Computed values

Within PBEsol on r2SCAN geometries, an extra yttrium atom in amorphous SiO2 with an OH content of one group per six Si atoms (midgap Fermi level) (remark: not checked against measurements; the glass is a bond-switching model) is found to have an energetically favored charge state of 1 e.
Interstitial Mn at the perfect screw dislocation in Si (Fd-3m) (Burgers vector 1/2⟨110⟩, line along ⟨110⟩, core structure: glide set, reconstructed with a double period, one defect per 15.4 Å of line) was studied in HSE06 on r2SCAN geometries (remark: not checked against measurements), where its equilibrium charge state q at the dislocation core for E_F = E_VBM + E_g/2 equals 1 e, its equilibrium charge state q in the bulk for E_F = E_VBM + E_g/2 equals 1 e, its charge transition level ε(+1/0) at the dislocation core, relative to the bulk VBM equals 0.87 eV, its bulk defect level (+2/+1) above E_v equals 0.40 eV and its bulk defect level (+1/0) above E_v equals 0.99 eV.
Within HSE06 on r2SCAN geometries, an extra Ir atom in organosilicate glass (SiCOH) with one methyl group to three Si (midgap Fermi level) (remark: not checked against measurements; the glass is a bond-switching model) is found to have an energetically favored charge state of 0.00 e.
Within HSE06 on r2SCAN geometries, Cu on Ga's site at the As core of the perfect 60° dislocation in GaAs (F-43m) (Burgers vector 1/2⟨110⟩, line along ⟨110⟩, glide plane (111), core structure: glide set, with a 5/7 ring and a single period, one defect per 16.0 Å of line) (remark: not checked against measurements) is found to have an equilibrium charge state q at the dislocation core for E_F = E_VBM + E_g/2 of 0.00 e, an equilibrium charge state q in the bulk for E_F = E_VBM + E_g/2 of -2 e, a charge transition level ε(+2/0) at the dislocation core, relative to the bulk VBM of 0.29 eV, a charge transition level ε(0/-2) at the dislocation core, relative to the bulk VBM of 0.88 eV, a bulk defect level (0/-1) above E_v of 0.12 eV and a bulk defect level (-1/-2) above E_v of 0.49 eV.
an added Rh atom in a-Zr2Al2O7 (midgap Fermi level) was studied in DD-PBE0 on r2SCAN geometries (remark: not checked against measurements; a learned potential made the glass), where its energetically favored charge state equals 1 e.
an added Au atom in a-HfO2 (midgap Fermi level) was studied in PBEsol on r2SCAN geometries (remark: not checked against measurements; a learned potential made the glass; this method may prefer other sites), where its energetically favored charge state equals 1 e.
Within DFT (r2SCAN), an extra rubidium atom in porous organosilicate glass (SiCOH) with a 2:3 methyl-to-Si ratio (midgap Fermi level) (remark: not checked against measurements; the glass is a bond-switching model) is found to have an energetically favored charge state of 1 e.
Within DFT (r2SCAN), an added Ni atom in a-Si4O5N2 (midgap Fermi level) (remark: not checked against measurements; a learned potential made the glass) is found to have an energetically favored charge state of 0.00 e.
Within HSE06 on r2SCAN geometries, Sc substituting for Ga at an a-type threading edge dislocation (TED) in GaN (P6_3mc) (Burgers vector 1/3⟨11-20⟩, line along [0001], glide plane (1-100), core structure: 5/7 ring, one defect per 10.4 Å of line) (remark: not checked against measurements) is found to have an equilibrium charge state q at the dislocation core for E_F = E_VBM + 51% of E_g of 0.00 e, a lowest-formation-energy charge state in the bulk crystal, E_F − E_V = 51% of E_g of 0.00 e, a charge transition level ε(0/-1) at the dislocation core, relative to the bulk VBM of 2.57 eV and a charge transition level ε(-1/-2) at the dislocation core, relative to the bulk VBM of 2.76 eV.
an added W atom in a-LaAlO3 (midgap Fermi level) was studied in PBEsol on r2SCAN geometries (remark: not checked against measurements; a learned potential made the glass), where its energetically favored charge state equals 4 e.
Zn_i at the 30° Sb-core Shockley partial in GaSb (F-43m) (Burgers vector 1/6⟨112⟩, line along ⟨110⟩, glide plane (111), core structure: glide set, with its core atoms paired along the line, one defect per 17.3 Å of line) was studied in HSE06 on r2SCAN geometries (remark: not checked against measurements; an electronic state is unsure), where its equilibrium charge state q at the dislocation core for E_F = E_VBM + E_g/2 equals 0.00 e, its equilibrium charge state q in the bulk for E_F = E_VBM + E_g/2 equals 0.00 e and its bulk defect level (+2/0) above E_v equals 0.02 eV.
an extra W atom in organosilicate glass (SiCOH) with CH2 as a quarter of its bridges (Fermi level at mid-gap) was studied in r2SCAN+rVV10 on r2SCAN geometries (remark: not checked against measurements; the glass is a bond-switching model; no lower charge was tried), where its energetically favored charge state equals 0.00 e.
Within PBEsol on r2SCAN geometries, an extra Ir atom in amorphous Ga2O3 (Fermi level at mid-gap) (remark: not checked against measurements; a learned potential made the glass) is found to have an energetically favored charge state of 3 e.
Within HSE06 on r2SCAN geometries, Ti replacing Al at a mixed edge–screw threading dislocation with an a+c Burgers vector in AlN (P6_3mc) (b = (1/3)⟨11-23⟩, u = [0001], gliding on (1-100), lowest-energy core of those found, linear defect density 1/(10.0 Å)) (remark: not checked against measurements) is found to have an equilibrium charge state q at the dislocation core for E_F = E_VBM + E_g/2 of 1 e, an equilibrium charge state q in the bulk for E_F = E_VBM + E_g/2 of 1 e, a charge transition level ε(+1/0) at the dislocation core, relative to the bulk VBM of 3.14 eV, a charge transition level ε(0/-1) at the dislocation core, relative to the bulk VBM of 3.55 eV, a charge transition level ε(-1/-2) at the dislocation core, relative to the bulk VBM of 4.05 eV and a bulk defect level (+1/0) above E_v of 3.54 eV.
an extra In atom in hydrogenated amorphous silicon carbonitride (SiCN:H) with 21% H (Fermi level at mid-gap) was studied in DD-PBE0 on r2SCAN geometries (remark: not checked against measurements; the glass is a bond-switching model; the cell was lower at charge 0, which isn't counted; the guest binds to a flaw of the glass in some cells), where its energetically favored charge state equals 1 e.